At the DFT-LDA level, the (010) face of ordered Hf0.5Zr0.5O2 in Pc (slab thickness = 5.0 Å) shows a VBM depth below vacuum of 7.53 eV.